Simulation summary

Compound & Space group & Case & Functional & Remark & Formation energy [eV] \\
\hline
Hf2CoCu3Al2 & P3m1 & neutral Al-on-Cu antisite (next to 3 Al, 1 Co, 3 Cu and 4 Hf), 32-atom cell, from the pure elements & PET-OMat-S (machine-learned potential) & - & 0.0 \\
Al₂GaY₈ & P1̄, triclinic & neutral gallium interstitial, 33-atom supercell, referenced to the pure elements & rev-vdW-DF2 & doubtful: it includes the strain energy of another functional's geometry & -0.7 \\
ZrAgYS₄ & Imma, orthorhombic & neutral sulfur vacancy (next to 1 Ag, 1 Y and 2 Zr), 28-atom supercell, referenced to the pure elements & HSE06 hybrid DFT & doubtful: it includes the strain energy of another functional's geometry & 3.5 \\
ZnCoSrP & P4/nmm, tetragonal & neutral phosphorus vacancy, 32-atom supercell, referenced to the pure elements & SevenNet-l3i5 (machine-learned potential) & - & 2.8 \\
ZnZrSc₂ & P4/mmm, tetragonal & neutral antisite scandium on the zirconium sublattice, 32-atom supercell, referenced to the pure elements & TM & doubtful: it includes the strain energy of another functional's geometry & 0.1 \\
Gd₂Cl₃ & C2/m, monoclinic & neutral gadolinium vacancy (5-fold site), Cl-rich environment, 30 atoms per supercell & DFT (PBEsol) & - & -3.2 \\
Al₇GaN₈ & Fmm2, orthorhombic & neutral antisite gallium on the aluminum sublattice (site 3 of 4), 64-atom supercell, referenced to the pure elements & r2SCAN+rVV10 & doubtful: it includes the strain energy of another functional's geometry & 2.5 \\
Hf₂PbBaO₆ & Amm2, orthorhombic & neutral oxygen vacancy (2-fold site), 30-atom supercell, referenced to the pure elements & HSE06 hybrid DFT & - & 5.2 \\